amorphous HfO₂ surface with an OH density of 6.7 nm⁻² and chemisorbed O-Ru(C₆H₆)(chd·H)* formed when Ru(C₆H₆)(chd) reacts at O-H* with H transferred to the chd ligand, reaction Ru(C6H6)(chd·H)* + H2 → RuH(C6H6)* + chd·H2, 1.19 nm² supercell, gas pressure 10 Pa by transition-state theory on optB88-vdW//r2SCAN+rVV10 (remark: not checked against measurements; a lower path may exist; one patch of a glass that a learned potential made; other bonds change too) -> log10 of net reaction events per site per second at 150 °C, disregarding competing reactions -5.2, log10 of net reaction events per site per second at 250 °C, disregarding competing reactions -3.6, log10 of net reaction events per site per second at 350 °C, disregarding competing reactions -2.5, log10 of net reaction events per site per second at 450 °C, disregarding competing reactions -1.7
clean W(110), reaction [C8H20NSi]* + HfCl4 → Cl* + [C8H20NSi]HfCl3* at a full inhibitor layer of (tert-butyl)(dimethylamino)dimethylsilane (bound by SiMe2(tBu)(NMe2) → SiC8H20N* + ½ H2; 2.0 per nm²), 1.48 nm² supercell, gas pressure 10 Pa by transition-state theory on optB88-vdW//r2SCAN+rVV10 (remark: not checked against measurements; an unconfirmed saddle; the product can fall back, so it assumes a further step that takes 1 s; with estimated vibrations) -> log10 of net reaction events per site per second at 150 °C, disregarding competing reactions -20.2, log10 of net reaction events per site per second at 250 °C, disregarding competing reactions -19.0, log10 of net reaction events per site per second at 350 °C, disregarding competing reactions -18.2
OH-terminated amorphous SiO₂ (4.1 OH nm⁻²), reaction O-H* + Ru(EtCp)2 → O-Ru(EtCp)* + EtCpH (Ru(EtCp)2 = bis(ethylcyclopentadienyl)ruthenium) at a full inhibitor layer of 2,2,6,6-tetramethyl-3,5-heptanedione (enol) (bound by Hthd + OH* → C11H19O2* + H2O; 1.4 per nm²), 1.45 nm² supercell, gas pressure 10 Pa by transition-state theory on r2SCAN+rVV10 (remark: not checked against measurements; one patch of a glass that a learned potential made; the reference layer relaxed to a lower form; the slab has a lower form; with estimated vibrations) -> log10 of net reaction events per site per second at 150 °C, disregarding competing reactions -32.7, log10 of net reaction events per site per second at 250 °C, disregarding competing reactions -27.1
bare cubic TaN(100), distorted, reaction HfCp(NMe2)3 → Hf(C5H5)(NMe2)2* + NMe2* (HfCp(NMe2)3 = (cyclopentadienyl)tris(dimethylamido)hafnium), 1.54 nm² cell, gas at 10 Pa by transition-state theory on optB88-vdW//r2SCAN+rVV10 (remark: r2SCAN+rVV10 missed its lab check on sticking probabilities; a structure isn't fully relaxed; includes a rearrangement of the surface; its electronic state is in doubt; the ideal slab's distortion is peculiar to this cell) -> log10 of net reaction events per site per second at 150 °C, disregarding competing reactions 4.1, log10 of net reaction events per site per second at 250 °C, disregarding competing reactions 4.1, log10 of net reaction events per site per second at 350 °C, disregarding competing reactions 4.0, log10 of net reaction events per site per second at 450 °C, disregarding competing reactions 3.9
bare TiN(100), reaction Ru(chd)(CO)3 → Ru(chd)(CO)2* + CO* (Ru(chd)(CO)3 = tricarbonyl(1,3-cyclohexadiene)ruthenium) at a full inhibitor layer of trimethoxy(propyl)silane (bound by Si(nPr)(OMe)3 → SiC5H13O2* + CH3O*; 1.7 per nm²), less one molecule per cell,, 1.78 nm² cell, gas at 10 Pa by transition-state theory on optB88-vdW//r2SCAN+rVV10 (remark: not checked against measurements; the product can fall back, so it assumes a further step that takes 1 s; with estimated vibrations) -> log10 of net reaction events per site per second at 150 °C, disregarding competing reactions -5.7, log10 of net reaction events per site per second at 250 °C, disregarding competing reactions -7.5, log10 of net reaction events per site per second at 350 °C, disregarding competing reactions -8.8
OH-terminated amorphous Al₂O₃ (7.2 OH nm⁻²), reaction O-H* + InCp → O-In* + CpH (InCp = (cyclopentadienyl)indium) at a full inhibitor layer of aniline (bound by aniline + OH* → C6H6N* + H2O; 4.5 per nm²), less one molecule per cell,, 1.11 nm² supercell, gas pressure 10 Pa by transition-state theory on optB88-vdW//r2SCAN+rVV10 (remark: not checked against measurements; one patch of a glass that a learned potential made; the slab has a lower form; with estimated vibrations) -> log10 of net reaction events per site per second at 150 °C, disregarding competing reactions -3.6, log10 of net reaction events per site per second at 250 °C, disregarding competing reactions -2.9, log10 of net reaction events per site per second at 350 °C, disregarding competing reactions -2.4
Ru(0001), with a quarter layer of O in hcp hollows (2×2), reaction [C2H6N]* + Ru(EtCp)2 → EtCp* + [C2H6N]Ru(EtCp) (Ru(EtCp)2 = bis(ethylcyclopentadienyl)ruthenium) at a full inhibitor layer of (dimethylamino)trimethylsilane (bound by SiMe3(NMe2) → SiC3H9* + C2H6N*; 1.1 per nm²), 1.76 nm² cell, gas at 10 Pa by transition-state theory on r2SCAN+rVV10 (remark: not checked against measurements; a lower path may exist; a structure isn't fully relaxed; from a constrained structure, not a true saddle; with estimated vibrations) -> log10 of net reaction events per site per second at 150 °C, disregarding competing reactions -31.7, log10 of net reaction events per site per second at 250 °C, disregarding competing reactions -25.0, log10 of net reaction events per site per second at 350 °C, disregarding competing reactions -20.5
Mo(110), with half a layer of O in threefold hollows (2×1), reaction Ru(EtCp)2 → C14H17Ru* + H* (by C-H scission, on the surface's metal atoms; Ru(EtCp)2 = bis(ethylcyclopentadienyl)ruthenium), 1.12 nm² cell, gas at 10 Pa by transition-state theory on rev-vdW-DF2//r2SCAN+rVV10 (remark: this method missed its lab check on sticking probabilities; assumes that the H is carried off) -> log10 of net reaction events per site per second at 150 °C, disregarding competing reactions 2.6, log10 of net reaction events per site per second at 250 °C, disregarding competing reactions 1.9, log10 of net reaction events per site per second at 350 °C, disregarding competing reactions 1.5, log10 of net reaction events per site per second at 450 °C, disregarding competing reactions 1.2
bare Cu(111), reaction Ru(PhEt)(Et-chd) → Ru(PhEt)* + Et-chd* (Ru(PhEt)(Et-chd) = (1-ethyl-1,4-cyclohexadiene)(ethylbenzene)ruthenium) at a full inhibitor layer of butanethiol (bound by BuSH → C4H9S* + ½ H2; 6.1 per nm²), 1.48 nm² cell, gas at 10 Pa by transition-state theory on optB88-vdW//r2SCAN+rVV10 (remark: not checked against measurements; a structure isn't fully relaxed; a surface atom is drawn up, over an unknown barrier; from a constrained structure, not a true saddle; its electronic state is in doubt; the final products' energy is unknown; with estimated vibrations) -> log10 of net reaction events per site per second at 150 °C, disregarding competing reactions -42.2, log10 of net reaction events per site per second at 250 °C, disregarding competing reactions -34.0, log10 of net reaction events per site per second at 350 °C, disregarding competing reactions -28.4
hydroxylated (1̄11) surface of monoclinic ZrO₂, with 4.5 bridging OH groups per nm², reaction O-H* + Zr(NMe2)4 → O-Zr(NMe2)3* + HNMe2 (Zr(NMe2)4 = tetrakis(dimethylamido)zirconium) at a full inhibitor layer of acetylacetone (enol) (bound by Hacac + OH* → C5H7O2* + H2O; 3.0 per nm²), 1.33 nm² supercell, gas pressure 10 Pa by transition-state theory on r2SCAN+rVV10 (remark: not checked against measurements; the inhibitors move aside, over an unknown barrier; with estimated vibrations) -> log10 of net reaction events per site per second at 150 °C, disregarding competing reactions -32.0, log10 of net reaction events per site per second at 250 °C, disregarding competing reactions -27.5, log10 of net reaction events per site per second at 350 °C, disregarding competing reactions -24.4
bare Rh(111), reaction [C6H6N]* + Ru(tmm)(CO)3 → [C6H6N]Ru(tmm)(CO)2* + CO (Ru(tmm)(CO)3 = tricarbonyl(trimethylenemethane)ruthenium) at a full inhibitor layer of aniline (bound by aniline → C6H6N* + ½ H2; 3.0 per nm²), 0.99 nm² cell, gas at 10 Pa by transition-state theory on optB88-vdW//r2SCAN+rVV10 (remark: not checked against measurements; an unconfirmed saddle; its electronic state is in doubt; r2SCAN+rVV10's magnetism here may be an artefact; with estimated vibrations) -> log10 of net reaction events per site per second at 150 °C, disregarding competing reactions -12.5, log10 of net reaction events per site per second at 250 °C, disregarding competing reactions -10.6, log10 of net reaction events per site per second at 350 °C, disregarding competing reactions -9.2